| Crystal | Space group | Theory | Remark | Result |
|---|---|---|---|---|
| Sr2MgZrS5 | Cmc21 | r²SCAN | signs depend on the cell's orientation | SHG coefficient d32 3.57 pm/V; SHG coefficient d31 -1.37 pm/V; SHG coefficient d33 1.32 pm/V |
| PrBS3 | Pna2_1 | r²SCAN | signs depend on the cell's orientation | SHG coefficient d32 22.0 pm/V; SHG coefficient d33 -19.2 pm/V; SHG coefficient d31 -3.13 pm/V |
| CuAlSiSe4 | I-4 | r²SCAN | signs depend on the cell's orientation | SHG coefficient d14 -17.9 pm/V; SHG coefficient d31 16.7 pm/V |
| TeSe3O | P1 | r²SCAN | signs depend on the cell's orientation | SHG coefficient d11 -94.5 pm/V; SHG coefficient d23 -50.3 pm/V; SHG coefficient d33 -25.0 pm/V; SHG coefficient d13 14.9 pm/V; SHG coefficient d14 14.1 pm/V; SHG coefficient d16 13.8 pm/V |
| calcium gold tin selenide (CaAu2SnSe4) | I222 | r²SCAN | signs depend on the cell's orientation | SHG coefficient d14 15.0 pm/V |
| CaBPO5 | P3121 | r²SCAN | signs depend on the cell's orientation | SHG coefficient d11 0.22 pm/V |
| α-quartz-type gallium(III) arsenate | - | r²SCAN | signs depend on the cell's orientation | SHG coefficient d11 1.58 pm/V |
| magnesium mercury sulfide (Mg3HgS4) | P-43m | r²SCAN | signs depend on the cell's orientation | SHG coefficient d14 7.78 pm/V |
| In4AsP3 | P-43m | r²SCAN | signs depend on the cell's orientation | SHG coefficient d14 -96.0 pm/V |
| chalcopyrite zinc silicon diarsenide | I-42d | r²SCAN | signs depend on the cell's orientation | SHG coefficient d14 90.1 pm/V |
| Ag2ZnSiO4 | Pc | r²SCAN | signs depend on the cell's orientation | SHG coefficient d11 -22.1 pm/V; SHG coefficient d13 6.29 pm/V; SHG coefficient d12 3.26 pm/V; SHG coefficient d33 1.93 pm/V; SHG coefficient d31 1.58 pm/V; SHG coefficient d32 1.50 pm/V |
| magnesium cadmium telluride (MgCdTe2) | P3m1 | r²SCAN | signs depend on the cell's orientation | SHG coefficient d33 48.0 pm/V; SHG coefficient d22 9.95 pm/V; SHG coefficient d31 -7.72 pm/V |